Computed values

According to r2SCAN+SOC, the (110) facet of monoclinic Hf5CN4 (space group C2/m, #12) (d_slab = 9.1 Å) has an electron work function of 3.52 eV.
According to r2SCAN, monoclinic Al4In8P6Sb3As3 (space group Cm, #8) has a calculated band-gap energy of 0.38 eV.
At the PET-OMat-S (machine-learned potential) level, orthorhombic GaCo5Mn6 (space group Cmmm, #65) shows a GH of 76.18 GPa, a VRH Young's modulus of 196.7 GPa, a polycrystalline Poisson's ratio ν (Hill average) of 0.291, a longitudinal wave speed cL in a polycrystal of 5.711 km s⁻¹, a vt (polycrystal) of 3.099 km s⁻¹ and a θD^el of 448.3 K.
According to HISS, monoclinic Bi5Sn2Ba4 (space group P2/m, #10) has a DOS near EF (about ±0.4 eV) of 0.345 states/eV per atom.
According to HSE06, the (100) facet of tetragonal ZnBe3O4 (space group I-42m, #121) (d_slab = 6.0 Å) has an electron affinity of 5.75 eV.
At the AM05 level, monoclinic InAg6Ni3Sb (space group Cm, #8) shows a DOS near EF (about ±0.4 eV) of 0.517 states/eV per atom.
According to WC, the (110) facet of monoclinic TaGaSrO5 (space group C2/c, #15) (d_slab = 10.4 Å) has an electron affinity of 2.06 eV.
According to HSE06, the (110) surface of TaW5Mo4 (space group P4/mmm) (6.7 Å film) has a calculated band-gap energy of 0.00 eV.